Calculated properties

compound	symmetry	system	method	remark	result
TiCrSe2	P-3m1	-	DFT-PBE	-	density of states within about 0.2 eV of the Fermi energy 0.630 states/eV per atom; mean carrier speed at the Fermi energy 2.633 10⁵ m/s; spin polarization near E_F -2.71 %; maximum atom-resolved spin moment 3.439 μB
GeZr2O6	C2, no. 5	uniaxial strain ∥ [001]: +1.5%, transverse dimensions constant	DFT-PBE	doubtful	directional harmonic mean hole mass ⟨1/m_h*⟩⁻¹ 3.927 m0
CuPt-ordered InGaAs2	R3m, no. 160	(0001) biaxial strain, ε = -1%	DFT-PBE	-	atomic volume 26.3 A^3/atom
Fe2Mn	I4/mmm, no. 139	uniaxial strain ∥ [110]: -4.5%, transverse dimensions constant	DFT-PBEsol	doubtful	total magnetic moment per atom 0.60 μB per atom